With r²SCAN molecular dynamics, we obtain for one impact of a neutral 35 eV Ar atom on bare TiN(100) surface (incident along the normal, on a line that passes 1.08 Å from N at the top and 1.12 Å from Ti 0.2 Å below the top, slab at 0 K, depths below the host's highest atom, negative above it) (remark: one trajectory, not a mean) a depth of the projectile (at 1 fs) of -3.92 Å, a depth of the projectile (at 6 fs) of -3.27 Å, a depth of the projectile (at 11 fs) of -2.62 Å, a depth of the projectile (at 16 fs) of -1.97 Å, a depth of the projectile (at 21.4 fs) of -1.33 Å and a depth of the projectile (at 26.6 fs) of -0.83 Å. With RPBE, we obtain for an individual Pb atom on an uncovered RuAl(110) substrate (remark: the same calculation in r2SCAN+rVV10 missed its lab check on barriers) a hopping diffusion barrier in the easiest direction of 0.428 eV and a hopping diffusion barrier in the second easiest direction of 0.455 eV. With HSE06 on r²SCAN geometries, we obtain for an O atom (neighbours Zn at 1.91 Å (which has 4 O), In at 2.06 Å (5 O), In at 2.19 Å (4 O); 3.68 Å from the defect) at an O vacancy holding one H (charge -1; as H on metal; the missing O was bonded to 3 In and 1 Zn; nearest metals In at 1.9 Å, Zn at 2.2 Å, In at 2.3 Å, In at 2.5 Å and Ga at 3.2 Å) in amorphous In-Ga-Zn oxide (In:Ga:Zn = 4:1:1) (remark: such values missed their lab check; a learned potential made the glass; it may ionize in a larger cell; metals trap two of the electrons, and in HSE06 such forms are almost never as stable as charge +1) a quadrupole coupling C_Q of ¹⁷O of 4.78 MHz and a field-gradient asymmetry η of 0.54. Calculations on the gas-phase protolysis Pt(CH3)2CpI + HI → Pt(CH3)CpI2 + CH4 with ωB97M-V//ωB97X-D3(BJ) (remark: this method missed its lab check on activation energies) yield a transition-state enthalpy at 298 K (relative to the separated reactants, singlet path, step 2 of 2) of 100.7 kJ/mol. Calculations on thermal-mode ALD of Mo5Si3, step 1 MoF5, step 2 Si3H8, on the Si-terminated Mo5Si3(110) growth surface (doses: 10 Pa for 2 s then 100 Pa for 10 s, with 5 s purges) with a mean-field microkinetic model on RPBE//rev-vdW-DF2 (worse than guessing on published processes) (remark: this model missed its lab check; growth from the precursor alone may be false; some by-products' volatility is assumed; saturation is unsure, as dense layers rebuild the surface; no growth of Mo5Si3; that may be false, as this functional puts deposition too far uphill) yield a net Mo growth per cycle (100 °C) of 0.00 atoms/nm², a net Si growth per cycle (100 °C) of 0.00 atoms/nm², a net Mo growth per cycle (200 °C) of 0.00 atoms/nm² and a net Si growth per cycle (200 °C) of 0.00 atoms/nm². Calculations on La-doped antipolar orthorhombic Pbca HfO2 with 12.5% La on the cation sites and 3.12% charge-compensating O vacancies on the O sites (clamped to the polar phase's (001) plane at -2% biaxial strain, in its own lowest orientation, one quasi-random Hf28La4O62 cell) with HSE06 on r²SCAN+rVV10 geometries (remark: not checked against measurements; the polar phase is strongly distorted) yield a highest filled level relative to the polar Pca21 film's (aligned at the anions) of -0.19 eV and a lowest empty level relative to the polar Pca21 film's (aligned at the anions) of -0.27 eV. Calculations on a Zr–Ca defect pair (Zr_Al–Ca_Al) in AlN (aluminum nitride) (charge +1, spin 1/2, about C1 symmetry, nucleus: Al with 4 N at 1.85 to 1.90 Å, 1.9 Å from the atom with the most spin, the higher in isotropic coupling's size of 2 such) with DFT-HSE06 (remark: the isotropic part lacks core polarization) yield an isotropic ²⁷Al hyperfine coupling a of -28.5 MHz and an axial ²⁷Al hyperfine coupling b (A∥ = a + 2b) of 0.83 MHz. With DFT-HSE06, we obtain for Pb incorporated on the Sc sublattice (Pb_Sc) in cubic Sc2O3 (on the 8a site with 6 O neighbours at a mean 2.12 Å) a distance from the Pb atom to its nearest neighbour, O (charge +1) of 2.15 Å, a displacement of the Pb atom from the lattice site (charge +1) of 0.00 Å, a distance from the Pb atom to its nearest neighbour, O (charge -1) of 2.42 Å and a displacement of the Pb atom from the lattice site (charge -1) of 0.03 Å. Calculations on a dangling bond of Ge3≡Ge• type near the Ge(001)/GeO2 interface (0.9 Å into the Ge from interface 1, total charge 0, reaction: Ge• + H2O → Ge-OH + H) with DFT-HSE06 (remark: one path at one site in one model; the bonds that change differ from those named; the released atom ends up bonded, not free; an end point may not be fully relaxed; may include a change elsewhere in the stack; the path dips below its end; not checked against measurements) yield an energy of the final state relative to the neutral dangling bond alone and H2O in the gas of 1.37 eV. Calculations on a Ga atom (bonded to 4 O; 2.47 Å from the defect) at an O vacancy (charge +2; the missing O was bonded to 3 In and 1 Ga; nearest metals In at 2.4 Å, Ga at 2.5 Å, In at 2.5 Å, In at 2.6 Å and Ga at 3.3 Å) in amorphous In-Ga oxide (In:Ga = 2:1) with LAK on r²SCAN geometries (remark: such values missed their lab check; a learned potential made the glass; includes a lasting rearrangement of the glass; the sign means little, as η is near 1) yield a quadrupole coupling C_Q of ⁷¹Ga of 14.8 MHz. Calculations on intact adsorbed Hf(NEtMe)4 on hydroxylated (0001) surface of α-Al2O3 with a bridging OH density of 15.3 nm⁻² (coverage 0.73 per nm²) with r²SCAN on r²SCAN+rVV10 geometries yield a shift of the vacuum level by the adsorbate (relative to the adsorbate-free surface) of -0.18 eV. With rev-vdW-DF2, we obtain for SiH3SiH2 on Cl/Rh(211) at an Cl precoverage of 5.6 atoms/nm² (1.07 nm² cell) (remark: this method missed its lab check on clean surfaces; a bond is so stretched that an adsorbate may be little more than its pieces; an adsorbed state may be short-lived) a formation energy (against SiH4(g) and H2(g)) of -1.86 eV and a change in adsorption energy from the clean surface (positive if weaker) of 0.78 eV. With PBEsol on HSE06 geometries, we obtain for a vacancy–Cd defect pair (V_N–Cd_Ga) in GaN (gallium nitride) (charge +1, spin 1/2, about Cs symmetry, nucleus: Ga with 4 N at 1.93 to 1.98 Å, 5.45 Å from the atom with the most spin, mean of 2 alike) (remark: this charge is never the stable one; rough, as it's sensitive to the k-mesh; the isotropic part lacks core polarization) an isotropic ⁶⁹Ga hyperfine coupling a of 24.2 MHz and an axial ⁶⁹Ga hyperfine coupling b (A∥ = a + 2b) of 1.89 MHz. With rev-vdW-DF2 on r²SCAN+rVV10 geometries, we obtain for the reaction Si-O + HF → Si-F + H-O of one molecule with one Si-O bond in amorphous Na2Si2O5 (mean over 3 typical bonds) (remark: the same calculation in r2SCAN+rVV10 missed its lab check on reaction energies; a learned potential made the glass; the search is unsure in glasses with a metal) a reaction energy (from the free gas and the empty glass, negative if favourable) of -0.03 eV. With PBEsol on HSE06 geometries, we obtain for an O vacancy with 2 N in place of 2 O beside it (charge +2; 0.6 Å into the amorphous In2O3 from the interface; nearest its centre are Hf at 1.5 Å, N at 1.9 Å and N at 1.9 Å) in a stack of amorphous HfO2 film on amorphous In2O3 (remark: atoms' shifts narrowly missed their lab check; one small model of the interface; includes a wider rearrangement of the stack) an initial-state O 1s binding-energy shift caused by the defect (one atom 3.5 Å from the defect's centre) of 0.27 eV, an initial-state O 1s binding-energy shift caused by the defect (one atom 3.7 Å from the defect's centre, the lower in value of 2 sorts there) of 0.00 eV, an initial-state O 1s binding-energy shift caused by the defect (one atom 3.7 Å from the defect's centre, the higher in value of 2 sorts there) of 0.61 eV, an initial-state In 3d binding-energy shift caused by the defect (one atom 3.9 Å from the defect's centre) of -0.13 eV, an initial-state O 1s binding-energy shift caused by the defect (one atom 4.1 Å from the defect's centre) of 0.23 eV and an initial-state Hf 4f binding-energy shift caused by the defect (one atom 4.1 Å from the defect's centre) of 0.21 eV. With ωB97M-V/SMD//B3LYP-D4, we obtain for the fourth transition state in the aqueous cleavage of the Si-N bond of Si(NH2)3-NH2 (a cluster model of silicon nitride) by acid hydrolysis with H3O⁺ (4 further explicit waters, etchant at 1 mol/L, associative path; at this point: Si-N breaks) a Si-N Wiberg bond order (bond to the leaving group) of 0.10, an intrinsic atomic orbital charge on the central Si of 1.81 e and an intrinsic atomic orbital charge on the leaving N of -0.86 e. Calculations on interstitial O near the interface of SiO2 on the polar faces of GaN (5.1 Å into the GaN from interface 2, the N face, (000-1), of GaN against SiO2, bonded to 4 Ga at charge +2, bonded to 3 Ga at charge -2) with DFT-HSE06 (remark: one site in one model) yield a net spin moment (charge state 0) of 0.00 μB, a length of the O atom's shortest bond, to N (charge state 0) of 1.429 Å and an intrinsic atomic orbital (IAO) charge of the O atom (charge state 0) of -0.52 e. Calculations on a surface N atom (bonded to 2 Si, and to C of the adsorbate; 0.2 Å below the adsorbate-free surface's top heavy atom) beside reacted octafluorocyclobutane (split into C4F5 (on N and Si) and 3 × F (on Si)) on β-Si3N4 (0001) surface without adsorbates (coverage 0.67 per nm²) with PBEsol ΔSCF on r²SCAN+rVV10 geometries (remark: its lab check passed, but had no case like this; the surface is metastable, as it has a lower form; other products may be lower) yield a core-level N 1s binding energy (from the vacuum level of the adsorbate-free surface, calibrated to one measured line) of 404.15 eV and a core-level N 1s binding-energy shift (relative to the substrate's own line) of 1.34 eV. With HSE06-D3//r²SCAN+rVV10, we obtain for GaEt3 adsorbed on bare rutile TiO2(110) (coverage 0.87 per nm², reacted: split into GaC4H10 (on O) and C2H5 (on O), 1 Ga-C bond opened) (remark: not checked against measurements; electrons probably enter the slab's conduction band, so it's sensitive to the cell and method; depends on the slab's thickness; other products may be lower) a reactive adsorption energy from the gas (negative if exothermic) of -1.63 eV. With HSE06-D3//r²SCAN+rVV10, we obtain for ZrCl4 on Si(111) terminated by one OH group per surface Si atom (coverage 0.87 per nm², reacted: split into ZrCl3 (on O) and Cl (unbound), 1 Zr-Cl bond opened) (remark: not checked against measurements; an idealized termination; other products may be lower) a reactive adsorption energy from the gas (negative if exothermic) of -1.62 eV. With DFT-PBEsol, we obtain for an isolated Al adatom on Ru(0001) under 1.5% biaxial tensile strain (remark: the same calculation in r2SCAN+rVV10 missed its lab check on metal adatoms) an adsorption energy from the free atom (negative if bound) of -4.634 eV. With DFT-HSE06, we obtain for Ir on In's site in bixbyite In2O3 in Ia-3 (charge +3, spin 3/2, on the In site with 6 O at a mean 2.18 Å, about S6 symmetry, nucleus: O with 1 Ir at 1.93 Å and 3 In at 2.27 to 2.38 Å, 1.93 Å from the atom with the most spin, mean of 6 alike) a net p spin on the atom (in its PAW sphere) of 0.125 electrons. With DFT-HSE06, we obtain for Al on Zr's site next to interstitial H in HfZrO4 in Pc (polar orthorhombic phase, Hf and Zr in alternate (001) planes, charge -1, spin 1/2, about C1 symmetry, nucleus: Zr with 7 O at 2.09 to 2.48 Å, with the most spin) (remark: this charge is never the stable one) a net spin on the atom (in its Voronoi cell) of 0.471 electrons, a net s spin on the atom (in its PAW sphere) of 0.039 electrons, a net p spin on the atom (in its PAW sphere) of -0.001 electrons, a net d spin on the atom (in its PAW sphere) of 0.347 electrons and a net f spin on the atom (in its PAW sphere) of 0.001 electrons. With HSE06//r²SCAN+rVV10, we obtain for low quartz SiO2(0001) with 9.7 F per square nanometre plus 2.8 adsorbed HF per square nanometre (1.44 nm² cell) (remark: a rebuilt layer, which a real surface needn't reach) a highest occupied level of the slab's upper half (relative to vacuum) of -10.23 eV and a lowest unoccupied level of the slab's upper half (relative to vacuum) of -1.91 eV. With TASK, we obtain for model 3 of an O vacancy near the interface of SiO2 on polar 4H-SiC faces (3.8 Å into the amorphous SiO2 from interface 1, the Si face, (0001), of 4H-SiC against SiO2, at a site bonded to 2 Si) (remark: one site in one model; a metastable level in HSE06; includes a wider rearrangement of the stack; the carrier is trapped on other atoms nearby; its rebonding leaves an atom further out short of a bond; the same calculation in HSE06 missed its lab check) a transition level above valence band of 4H-SiC (+1/0) of 0.49 eV. With r²SCAN ΔSCF, we obtain for an In atom (with a share of the trapped electrons; neighbours O at 2.10, 2.15, 2.32 and 2.49 Å; nearest metal Zn at 2.54 Å; 1.97 Å from the defect) at an O vacancy with one H 2.2 Å away (charge -1; as H on metal; the missing O was bonded to 2 In and 1 Zn; the metals nearest to the vacant site are Zn at 1.7 Å, In at 2.0 Å, In at 2.4 Å, Zn at 2.9 Å and Ga at 3.5 Å) in a-InGaZnO (In:Ga:Zn = 2:1:2) (remark: not checked against measurements; a learned potential made the glass; metals trap two of the electrons, and in HSE06 such forms are almost never as stable as charge +1; without the cell's charged background, about 0.2 eV higher per unit of positive charge) a core-level In 3d binding-energy shift (relative to its element's mean in the defect-free film) of -0.48 eV. With r²SCAN on HSE06 geometries, we obtain for a N–F defect pair (N_O–F_O) in rutile GeO2 in #136 (charge +1, spin 1/2, about C2v symmetry, nucleus: Ge with 4 O at 1.81 to 1.89 Å, 1 N at 1.89 Å and 1 F at 2.07 Å, 1.89 Å from the atom with the most spin, mean of 2 alike) a quadrupole coupling eQVzz/h of ⁷³Ge of 43.3 MHz and a net spin on the atom (in its Voronoi cell) of -0.009 electrons. Calculations on the reaction O-H* + O-AlMe(OiPr)* → (O)2Al(OiPr)* + CH4 (later ligand exchange; following O-H* + AlMe2(OiPr) → O-AlMe(OiPr)* + CH4; the grafted Al is bonded to one O and one OH of the surface) on La2O3 (0001) (hexagonal, hydroxylated, 10.0 OH/nm²) (1.20 nm² cell) with transition-state theory on rev-vdW-DF2//r²SCAN+rVV10 (remark: r2SCAN+rVV10 missed its lab check on barriers; may be largely strain) yield a log10 of the rate constant of crossing the barrier in s⁻¹ (100 °C) of -4.6, a log10 of the rate constant of crossing the barrier in s⁻¹ (200 °C) of -0.9, a log10 of the rate constant of crossing the barrier in s⁻¹ (300 °C) of 1.5 and a log10 of the rate constant of crossing the barrier in s⁻¹ (400 °C) of 3.2. Calculations on atomic N adsorbed on bare zinc-blende ZnS(110) (coverage 0.82 per nm²) with ωB97M-V//r²SCAN+rVV10 (remark: the same calculation in r2SCAN+rVV10 missed its lab check; a bond of the surface opens) yield an adsorption energy (negative if bound) of -2.00 eV and an adsorption energy (against half a free N2 molecule) of 3.00 eV. With DFT-r2SCAN, we obtain for RuSi in Pm-3m (under a constant hydrostatic pressure of 4 GPa, in shear on (110) along [001], other stresses relaxed, stress and strain counted from the hydrostatic state) (remark: past the first instability in r2SCAN) a strain enthalpy (at 14% shear strain) of 72.9 meV/atom, a strain enthalpy (at 17.5% shear strain) of 112.7 meV/atom, a strain enthalpy (at 21% shear strain) of 157.2 meV/atom, a strain enthalpy (at 24.5% shear strain) of 203.7 meV/atom, a strain enthalpy (at 28% shear strain) of 250.9 meV/atom and a strain enthalpy (at 31.5% shear strain) of 297.8 meV/atom. Calculations on the gas-phase dissociative electron attachment e⁻ + AsMe2(OiPr) → AsMe2 + OiPr⁻ with ωB97M-V//ωB97X-D3(BJ) (remark: not checked against measurements) yield a thermochemical threshold energy at 0 K of 1.38 eV. With DFT-r2SCAN, we obtain for a recoiling As atom in AlAs in F-43m (bonded to 4 Al, 144-atom cell at 0 K, kicked about 3° off [111], 68° from pointing at a bonded neighbour, on a line that passes 2.1 Å from the Al atom 4.2 Å ahead, one trajectory after a recoil of 14.3 eV) (remark: not checked against measurements) a potential energy over the perfect crystal's (at the trajectory's highest frame) of 12.05 eV.